vdW-DF3-opt2 gives Zr$_4$TiC$_2$Se (P$\bar{6}$m2, #187) a DOS near E$_F$ (about ±0.2 eV) of 0.450 states/eV per atom. optB88-vdW predicts that PtPdSi$_2$ (P2$_1$/m, #11) has a DOS near E$_F$ (about ±0.2 eV) of 0.254 states/eV per atom. MS0 gives CoPt7Si2 (I4/mmm) a DOS near E$_F$ (about ±0.2 eV) of 0.447 states/eV per atom, a spin polarisation of the electronic states near the Fermi level of -0.48 % and a maximum local spin moment of 2.427 Bohr magnetons. r2SCAN meta-GGA predicts that VTa$_3$B$_4$ (Pmm2, #25) has a DOS near E$_F$ (about ±0.2 eV) of 0.228 states/eV per atom.